r²SCAN molecular dynamics predicts that the recoil ejection of Mo from the surface of F/Mo(110) at a coverage of 3.6 atoms/nm² (kick along the outward normal to the Mo atom, which has 10 Mo-Mo and 1 Mo-F bonds to the surface and lies 1.43 Å below the highest atom, 0.84 nm² cell at 0 K, one trajectory after a recoil of 8.331 eV) has a rise of the Mo (at 137.81 fs) of 3.51 Å, a rise of the Mo (at 177.04 fs) of 4.00 Å and a rise of the Mo (at 229.35 fs) of 4.53 Å.